crystal  symmetry  system  method  remark  formation enthalpy [eV per atom]
CsSr$_2$O$_6$I  R3  -  PBEsol  doubtful: two programs disagree under PBEsol  -1.82
Au2SbTe  R-3m  -  r2SCAN+SOC  -  -0.02
Ni$_4$AgPdSn$_8$  C2/m  -  r2SCAN  -  -0.19
ZrTiSe6  P-1  -  MACE-MPA-0 (machine-learned potential)  doubtful: it includes the strain energy of another functional's geometry  -0.92
MnCo$_5$  P4/mmm  -  SevenNet-0 (machine-learned potential)  -  -0.01
Au$_8$CuGe$_2$  C2/m  -  PET-OMat-S (machine-learned potential)  -  0.03
YNi$_2$In  R$\bar{3}$m  -  MACE-MPA-0 (machine-learned potential)  -  -0.37
Cu$_2$MoSe$_4$  I$\bar{4}$2m  -  HSE06  doubtful: it includes the strain energy of another functional's geometry  -0.40
YRu$_2$CP  Cmcm  -  optPBE-vdW  -  -0.71
CdIn8  I4/mmm  -  r2SCAN  -  0.01
CrMoPt$_2$Ni$_{12}$  Cmmm  -  HSE06  doubtful: it includes the strain energy of another functional's geometry  -0.04
MnCo$_2$Se$_6$  C2/m  nanosheet, 1 layer thick  rVV10  -  -0.20
ZrNbFe$_4$  F$\bar{4}$3m  -  PBEsol  -  -0.23
CaAu2Al  Pnma  -  PET-OMat-S (machine-learned potential)  -  -0.71
Mg$_3$V$_2$O$_8$  Cmce  -  PBEsol  -  -2.65
RbCdInCl$_6$  P312  -  r2SCAN  -  -1.62
Cu$_2$Pt$_3$Ag$_4$  Imm2  -  r2SCAN  -  0.00
Pd6Cu6InSn2  C2/m  -  PBEsol  -  -0.26
CsRbNa$_2$SeS  Imm2  -  MS2  doubtful: it includes the strain energy of another functional's geometry  -1.19
alpha-RuI$_3$  R$\bar{3}$  nanosheet, 1 layer thick  LDA  doubtful: it includes the strain energy of another functional's geometry  -0.40
TiPdSi  P-62m  -  HSE06  doubtful: it includes the strain energy of another functional's geometry  -0.92
IrNi3Se8  P-3m1  -  r2SCAN+rVV10  -  -0.35
Co$_2$NiPt$_7$Pd$_2$  I4mm  -  PBEsol  -  -0.05
BaMg3La2  P4/mmm  -  BEEF-vdW  doubtful: it includes the strain energy of another functional's geometry  -0.09